{"formula": "Al2Co", "sg": "P4/mmm", "xc": "r²SCAN+rVV10", "density of electronic states g(E) within roughly 0.4 eV on either side of the Fermi level [states/eV per atom]": 0.394}
{"formula": "InScZn", "sg": "P63mc", "xc": "BEEF-vdW", "density of electronic states g(E) within roughly 0.2 eV on either side of the Fermi level [states/eV per atom]": 0.262}
{"formula": "ordered Zr0.5Ti0.5S2", "case": "substitutional hafnium on the zirconium site (Hf_Zr) in a sheet, 1 in 6", "xc": "HSE", "CBM depth below vacuum [eV]": 5.44}
{"formula": "Al7AuLa2", "sg": "P4mm", "case": "neutral vacancy on the gold sublattice (V_Au), 40-atom cell, from the pure elements", "xc": "r²SCAN+SOC", "energy of formation [eV]": 2.65}
{"formula": "Sr2Zn2Sb2O", "sg": "P63/mmc", "case": "neutral O vacancy, 42-atom cell", "xc": "HSE", "calculated widest gap in the density of states around EF [eV]": 1.172, "calculated HOMO-LUMO gap [eV]": 1.172}
{"formula": "Al3BGaInP6", "sg": "Cm", "xc": "AK13", "direction-averaged hole mass mh (harmonic mean) [m_0]": 0.532}
{"formula": "PdCo2AuIn6", "sg": "Pm", "xc": "SCAN", "remark": "doubtful: it includes the strain energy of another functional's geometry", "formation energy from the elements [eV per atom]": -0.15}
{"formula": "PRuY", "sg": "P-62m", "case": "substitutional cobalt on the ruthenium site (Co_Ru), 1 in 9", "xc": "HSE", "energy of substitution [eV]": 1.28}
{"formula": "Cl2INa", "sg": "R-3m", "xc": "PBEsol+D3(BJ)", "calculated widest gap in the density of states around EF [eV]": 0.925, "calculated HOMO-LUMO gap [eV]": 0.925}
{"formula": "Co2AgAl4", "sg": "R3m", "case": "Mn substituting for Co (3-fold site), 1 in 8", "xc": "PET-OMat-S (machine-learned potential)", "energy of substitution [eV]": -0.23}
{"formula": "Hf2O8TiW", "sg": "Pm", "case": "substitutional niobium on the hafnium site (Nb_Hf) (site 1 of 2), 1 in 4", "xc": "vdW-DF-C09", "remark": "doubtful: it includes the strain energy of another functional's geometry", "energy of substitution [eV]": 2.95}
{"formula": "Hf2MoIn", "sg": "P4/mmm", "case": "(110) surface, 7.2 Å film", "xc": "r²SCAN", "average distance from each atom to its closest neighbor [angstrom]": 2.851, "distance between the top and bottom atomic planes of the slab [angstrom]": 5.281, "smallest interatomic separation [angstrom]": 2.777}
{"formula": "CuFePd3", "sg": "Cmcm", "xc": "GAM", "density of electronic states g(E) within roughly 0.2 eV on either side of the Fermi level [states/eV per atom]": 0.528, "spin polarization around the Fermi energy [%]": -52.26, "maximum atom-resolved spin moment [μ_B]": 3.348}
{"formula": "PtAg", "sg": "P-3m1", "case": "(10-10) surface, 9.6 Å film", "xc": "DFT-LDA", "calculated electronic band gap [eV]": 0.00}
{"formula": "As5P", "sg": "Aem2", "case": "two-dimensional structure, 1 layer", "xc": "HSEsol", "remark": "doubtful", "CBM depth below vacuum [eV]": 3.64}
{"formula": "CoNb", "sg": "Pnma", "xc": "MACE-MPA-0 (machine-learned potential)", "V/N [Å3/atom]": 14.5}
{"formula": "Rh2Sc3 (0001) surface", "sg": "P-3m1", "case": "16.6 Å film", "xc": "DFT-LDA", "density of electronic states g(E) within roughly 0.2 eV on either side of the Fermi level [states/eV per atom]": 0.774}
{"formula": "Cu2GeO4", "sg": "C2/c", "case": "substitutional sulfur on the oxygen site (S_O), 1 in 16", "xc": "PBEsol0", "calculated widest gap in the density of states around EF [eV]": 3.045, "calculated HOMO-LUMO gap [eV]": 3.045, "cell spin magnetic moment [μ_B]": 0.000, "maximum atom-resolved spin moment [μ_B]": 0.756}
{"formula": "Fe3SiZr2 (10-10) surface", "sg": "P63/mmc", "case": "4.3 Å film", "xc": "PBEsol+DMFT", "largest paramagnetic-state d-shell local moment at long times [μ_B]": 2.155, "largest instantaneous d-electron local moment [μ_B]": 2.467}
{"formula": "BeMgO4Zn2", "sg": "I-42m", "xc": "r²SCAN", "lattice constant a [angstrom]": 4.389, "c-axis length [angstrom]": 8.616, "D_calc [g/cm^3]": 4.564, "average distance from each atom to its closest neighbor [angstrom]": 1.786, "smallest interatomic separation [angstrom]": 1.675}
{"formula": "C2Hf5Ta", "sg": "P3m1", "case": "neutral interstitial oxygen atom (O_i), 32-atom cell, from the pure elements", "xc": "r²SCAN", "remark": "doubtful", "energy of formation [eV]": -6.23}
{"formula": "BCo2", "sg": "I4/mcm", "case": "substitutional zinc on the cobalt site (Zn_Co), 1 in 16", "xc": "GGA-PBEsol", "density of electronic states g(E) within roughly 0.4 eV on either side of the Fermi level [states/eV per atom]": 1.004, "spin polarization around the Fermi energy [%]": -41.52, "cell spin magnetic moment [μ_B]": 12.06, "maximum atom-resolved spin moment [μ_B]": 1.159}
{"formula": "Fe2Pt3Al", "sg": "Cmmm", "case": "neutral Al vacancy, 36-atom cell", "xc": "GGA-PBEsol", "mean radial shift ⟨Δr⟩ of the defect's first neighbours (negative if inward) [angstrom]": -0.045, "maximum displacement of a host atom from its unrelaxed position [angstrom]": 0.191}
{"formula": "BiIn4La3O12", "sg": "Pm", "xc": "HSE", "D_calc [g/cm^3]": 7.597, "average distance from each atom to its closest neighbor [angstrom]": 2.198, "lattice constant a [angstrom]": 5.682, "lattice parameter b [angstrom]": 8.228, "c-axis length [angstrom]": 5.971, "angle β between the conventional lattice vectors a and c [deg]": 90.74}
{"formula": "CdZn5SeTe5", "sg": "P3m1", "case": "neutral Cu interstitial, 36-atom cell", "xc": "GGA-PBEsol", "remark": "doubtful", "cell spin magnetic moment [μ_B]": 0.342, "maximum atom-resolved spin moment [μ_B]": 0.037}
{"formula": "I4LiY", "sg": "P2/m", "xc": "rev-vdW-DF2", "calculated Eg^dir [eV]": 2.054}
{"formula": "Ca2Mg6Y", "sg": "P6/mmm", "xc": "PET-OMat-S (machine-learned potential)", "C44 [GPa]": 12.10, "polycrystalline Poisson's ratio ν (Hill average)": 0.254, "longitudinal wave speed cL in a polycrystal [km/s]": 5.030, "S-wave velocity of the polycrystalline material [km/s]": 2.890, "Debye characteristic temperature from elastic data [K]": 315.6}
{"formula": "CaNiSr3", "sg": "Fmm2", "xc": "HSE", "V/N [Å3/atom]": 42.5}
{"formula": "Al2FeRu (1 1 0) surface", "sg": "Fm-3m", "case": "4.1 Å film", "xc": "r²SCAN", "remark": "doubtful: it includes the strain energy of another functional's geometry", "surface energy σ [J/m^2]": 1.87}
{"formula": "Pb2Se3Tl2", "sg": "C2/m", "xc": "GGA-PBEsol", "bulk modulus [GPa]": 25}
{"formula": "Se2Te4W3", "sg": "P-6m2", "xc": "vdW-DF3-opt2", "calculated widest gap in the density of states around EF [eV]": 0.429, "calculated HOMO-LUMO gap [eV]": 0.429}
{"formula": "Ti5Sn3", "sg": "P63/mcm", "case": "Lu substituting for Sn, 1 in 12", "xc": "r²SCAN+SOC", "energy of substitution [eV]": 2.58}